1. wurtzite GaN in P63mc, Cd on Ga's site next to interstitial F, charge -1, C1 but nearly Cs symmetry, local vibrational mode: the 5th highest of 8, mostly of atoms other than the defect's F, in a phonon gap: r2SCAN meta-GGA modal KE fraction (N neighbour, 2.34 Å from defect F) 0.71, fractional contribution of the defect's fluorine atom to the kinetic energy of the mode 0.03, kinetic energy fraction of the mode localized on a Cd neighbor at 2.38 Å from the defect F 0.03, kinetic energy fraction of the mode localized on a Ga neighbor at 2.05 Å from the defect F 0.03
2. hexagonal La₂O₃ in P3̄m1, trigonal, Oᵢ-Hᵢ, charge -1, at a 6-fold site of O, C2h symmetry, local vibrational mode: the highest of 5, a bend or wag of H across its bonds to O and O: r2SCAN meta-GGA (remark: the structure may be metastable in r2SCAN) fractional contribution of the defect's hydrogen atom to the kinetic energy of the mode 0.97, angle of the mode eigenvector to the crystallographic c axis at the defect's hydrogen atom 90 degrees
3. zinc-blende GaP in F-43m, Si on Ga's site next to Si on Ga's site, charge +1, C2v symmetry, local vibrational mode: the 2nd highest of 6, shared by the defect's Si and Si: r2SCAN meta-GGA fraction of the mode's kinetic energy on one of the two Si atoms of the defect 0.32, modal KE fraction on the other defect Si 0.22, kinetic energy fraction of the mode localised on the largest contributor of the 4 P neighbours at 2.28 Å from the defect Si 0.15, squared amplitude of the normalized mass-weighted eigenvector on a P atom 2.28 Å from the defect Si, 2nd largest of 4 such values 0.10, kinetic energy fraction of the mode localised on the 3rd largest contributor of the 4 P neighbours at 2.28 Å from the defect Si 0.10, 4th largest fractional contribution to the mode kinetic energy among the 4 P neighbours 2.28 Å away from the Si of the defect 0.07
4. 4H-SiC, vanadium dopant on a Si site next to a C-on-Si antisite defect, 4H polytype, charge +1, Cs symmetry, local vibrational mode: the 3rd highest of 6 found about its light atoms, in a phonon gap: r2SCAN meta-GGA (remark: the defect has a further local mode, which wasn't calculated) modal kinetic energy fraction (one C at 1.68 Å from the defect C) 0.25, mode KE fraction on C at 1.67 Å from the defect C (maximum over 2 such atoms) 0.11, fractional contribution of the defect's carbon atom to the kinetic energy of the mode 0.10, modal kinetic energy fraction (one C at 1.66 Å from the defect C) 0.09, modal KE fraction (nearby C, higher value of 2) 0.07, mode localisation by kinetic energy fraction on the more weakly participating of 2 C neighbours 1.67 Å from the defect's C 0.06
5. polar orthorhombic HfO₂ in Pca2₁, orthorhombic, V_O-C_O, charge -4, at a 3-fold site of O, C1 symmetry, local vibrational mode: the only one, mainly a stretch of Hf-C: r2SCAN meta-GGA fractional contribution of the defect's carbon atom to the kinetic energy of the mode 0.85
6. zinc blende InP in F4̄3m, cubic, Hᵢ-Mg_In, charge 0, C3v symmetry, local vibrational mode: the 4th highest of 8, mostly of atoms other than the defect's H and Mg: r2SCAN meta-GGA (remark: the cell may be too small; may lie within the host's longitudinal optical band) kinetic energy fraction of the mode localised on the largest contributor of the 3 P neighbours at 2.46 Å from the defect Mg 0.13, squared amplitude of the normalized mass-weighted eigenvector on a P atom 2.46 Å from the defect Mg, 2nd largest of 3 such values 0.13, kinetic energy fraction of the mode localised on the 3rd largest contributor of the 3 P neighbours at 2.46 Å from the defect Mg 0.13, fraction of the mode's kinetic energy on a nearby P atom 0.07
7. cubic AlAs, Si_Al-Si_Al, charge 0, Cs symmetry, local vibrational mode: the 2nd highest of 6 found about its light atoms, in a phonon gap: r2SCAN meta-GGA (remark: the defect has a further local mode, which wasn't calculated) mode kinetic energy fraction on the defect Si with the longer nearest-neighbor Si–As distance 0.17, modal KE fraction (Al neighbour, 2.92 Å from defect Si) 0.16, modal KE fraction (Al neighbour, 2.98 Å from defect Si) 0.08, fraction of the mode's kinetic energy on a nearby Al atom 0.07, modal KE fraction (Al neighbour, 2.96 Å from defect Si) 0.06, modal KE fraction (As neighbour, 2.40 Å from defect Si) 0.03
8. wurtzite ZnO, Liᵢ-Ag_Zn, charge 0, Cs symmetry, local vibrational mode: the 2nd highest of 6: r2SCAN meta-GGA (remark: may lie within the host's longitudinal optical band) modal KE fraction (O neighbour, 1.83 Å from defect Li) 0.32, modal KE fraction (O neighbour, 1.82 Å from defect Li) 0.31, fractional contribution of the defect's lithium atom to the kinetic energy of the mode 0.16
9. Cu2O in Pn-3m, N on O's site next to a vacancy of O, charge -1, Cs but nearly C3v symmetry, local vibrational mode: the highest of 3: r2SCAN meta-GGA (remark: the structure may be metastable in r2SCAN) fractional contribution of the defect's nitrogen atom to the kinetic energy of the mode 0.81, kinetic energy fraction of the mode localized on a Cu neighbor at 1.81 Å from the defect N 0.08, higher of the kinetic energy distribution (KED) fractions for the 2 copper atoms 1.80 Å from the defect's nitrogen 0.05, lower of the kinetic energy distribution (KED) fractions for the 2 copper atoms 1.80 Å from the defect's nitrogen 0.02, angle between ⟨110⟩ and the displacement of the defect N atom 24 degrees
10. HfZrO₄ in Pc, monoclinic, C_O defect, polar orthorhombic phase, Hf and Zr in alternate (001) planes, charge +3, at a 4-fold site of O, C1 symmetry, local vibrational mode: the 2nd highest of 2, an asymmetric O-C-O stretch: r2SCAN meta-GGA fractional contribution of the defect's carbon atom to the kinetic energy of the mode 0.66, modal KE fraction (O neighbour, 1.40 Å from defect C) 0.17, modal KE fraction (O neighbour, 1.39 Å from defect C) 0.14
11. rhombohedral LaAlO₃ in R3̄c, rhombohedral, V_Al-Si_Al, charge -2, C1 symmetry, local vibrational mode: the only one: r2SCAN meta-GGA (remark: may lie within the host's longitudinal optical band) fractional contribution of the defect's silicon atom to the kinetic energy of the mode 0.14, modal KE fraction (O neighbour, 1.72 Å from defect Si) 0.13, modal KE fraction (nearby O, maximum of 5 values) 0.10, fraction of the mode's kinetic energy on a nearby O atom (2nd largest contribution among 5 such atoms) 0.09, fractional contribution of a nearby oxygen atom to the kinetic energy of the mode (3rd highest of 5 such contributions) 0.08, fraction of the mode's kinetic energy on a nearby O atom (4th largest contribution among 5 such atoms) 0.08
12. bixbyite Sc₂O₃, N_O-N_O, charge +3, C1 symmetry, local vibrational mode: the only one, mainly a stretch of N-N: r2SCAN meta-GGA modal KE fraction on the other defect N 0.50, fraction of the mode's kinetic energy on one of the two N atoms of the defect 0.50, angle between ⟨110⟩ and the displacement of the other of the two N atoms in the defect 15 degrees
13. alpha-SnO in P4/nmm, tetragonal, Hᵢ-V_Sn, charge -1, C1 but nearly Cs symmetry, local vibrational mode: the highest of 3, mainly a stretch of O-H: r2SCAN meta-GGA fractional contribution of the defect's hydrogen atom to the kinetic energy of the mode 0.94, modal KE fraction (O neighbour, 0.97 Å from defect H) 0.06, angle of the mode eigenvector to the crystallographic c axis at the defect's hydrogen atom 62 degrees
14. zinc blende ZnSe in F4̄3m, cubic, Li_Zn-Al_Zn, charge 0, Cs symmetry, local vibrational mode: the 4th highest of 6, shared by the defect's Al and Li: r2SCAN meta-GGA fractional contribution of the defect's lithium atom to the kinetic energy of the mode 0.67, fractional contribution of the defect's aluminum atom to the kinetic energy of the mode 0.21, kinetic energy fraction of the mode localized on a Se neighbor at 2.37 Å from the defect Al 0.09, angle between ⟨111⟩ and the displacement of the defect Li atom 1 degrees
15. ZrSiO₄ in I4₁/amd, tetragonal, P_Si-N_O, charge -2, Cs symmetry, local vibrational mode: the highest of 3, mainly a stretch of P-N: r2SCAN meta-GGA (remark: may lie within the host's longitudinal optical band) fractional contribution of the defect's nitrogen atom to the kinetic energy of the mode 0.56, fractional contribution of the defect's phosphorus atom to the kinetic energy of the mode 0.23, modal KE fraction (O neighbour, 2.48 Å from defect N) 0.03, angle of the mode eigenvector to the crystallographic c axis at the defect's nitrogen atom 4 degrees
16. 2H-WSe₂ in P6₃/mmc, hexagonal, N_Se-Cl_Se, 2H polytype, at the measured lattice, charge 0, C3v symmetry, local vibrational mode: the 2nd highest of 3: r2SCAN meta-GGA fractional contribution of the defect's nitrogen atom to the kinetic energy of the mode 0.91, fractional contribution of the defect's chlorine atom to the kinetic energy of the mode 0.04, angle of the mode eigenvector to the crystallographic c axis at the defect's nitrogen atom 1 degrees